Within r2SCAN, the C-C pair (C off-centre on a vacant Ni site) in NiAl [Pm-3m] (CsCl type structure, 108-site supercell, 3.43 Å apart, on lattice sites 2.86 Å apart, sharing no host neighbours, each C beside 1 Ni and 4 Al) is found to have a change in the relaxation volume on pairing of -1.2 Å³, a largest displacement of a host atom of 0.22 Å, a Bader charge of C of -2.46 e, a shortest C-Ni distance of 1.97 Å and a displacement of C off the lattice site of 1.11 Å.
N_O in amorphous Ga-Zn oxide (Ga:Zn = 1:5) (O site with d(O–Ga) = 1.80 Å and d(O–Zn) = 1.89, 1.98 Å in the defect-free cell) was studied in HSE06 (remark: a learned potential made the glass; not checked against measurements, and a related check on crystals missed; a single hole may be bound too weakly; one site in one model), where its effective correlation energy U equals 1.23 eV.
the gas-phase reaction SiH3(OPh) → SiH2 + phenol was studied in transition-state theory on ωB97M-V//PBE0-D3(BJ) (remark: not checked against measurements), where its log10 of the high-pressure rate constant in s⁻¹ (200 °C) equals -22.3, its log10 of the high-pressure rate constant in s⁻¹ (300 °C) equals -16.0 and its log10 of the high-pressure rate constant in s⁻¹ (400 °C) equals -11.6.
the Si(NHSiH3)(NH2)2-NHSiH3 + H3PO4 reaction in water (Si–N bond breaking, silicon nitride cluster model) (associative pathway, 3 additional explicit waters, etchant concentration 1 mol/L) was studied in PBE0-D3(BJ)/SMD//B3LYP-D4 (remark: this method missed its lab check; probably overstates the barrier, as another protonated group would leave first; ωB97M-V's Si-N barriers are far below those from measured etch rates), where its Gibbs energy barrier at 25 °C (largest rise from the reactants or any minimum reached first, even off the path) equals 43.5 kJ/mol and its log10 of the Eyring rate per bond in s⁻¹ (25 °C, 1 mol/L of etchant) equals 5.2.
Intact adsorbed Hf(NMe2)4 on H_fcc/Ru(0001) at θ_H = 1 (at a coverage of 0.99/nm²) was studied in r2SCAN on r2SCAN+rVV10 geometries (remark: partly dissociated, with a bond stretched by over 18%; a bond of the surface opens), where its work function with the adsorbate equals 3.69 eV.
Within LAK on r2SCAN geometries, an O atom (bonded to 1 In and 2 Ga; 2.93 Å from the defect) at an O vacancy holding one H (charge -1; as H on metal; the missing O was bonded to 2 In and 1 Zn; nearest metals In at 2.1 Å, In at 2.1 Å, Zn at 2.2 Å, Zn at 2.7 Å and Zn at 3.6 Å) in amorphous InGaZnO4 of low density (4.75 g/cm³) (remark: such values missed their lab check; a learned potential made the glass; metals trap two of the electrons, and in HSE06 such forms are almost never as stable as charge +1) is found to have a quadrupole coupling C_Q of ¹⁷O of 4.69 MHz.
The removal of one surface atom as GeF(g) on germanium (100) surface, initially bare with p(2×2) buckled dimers, with 4.7 × 10¹⁴ F atoms/cm² adsorbed (surface area of 1.28 nm² per cell) was studied in HSE06//r2SCAN+rVV10 (remark: not checked against measurements; an upper bound), where its removal energy (at the easiest site found, with any ligands taken from the surface) equals 4.27 eV.
the process SnHCl3(g) + e⁻ → SnHCl2(g) + Cl⁺(g) + 2e⁻ was studied in PBE0-D3(BJ)//ωB97X-D3(BJ) (remark: not checked against measurements), where its thermochemical threshold energy at 0 K equals 16.65 eV.